DFT results

crystal, space group, system, method, result
YPd2Ge, Pnma, -, r2SCAN, formation energy -0.9 eV/atom
ordered Mg0.5Hg0.25Zn0.25Se0.0625S0.9375, Cm, (51-1) face, r2SCAN, surface energy 0.5 J/m2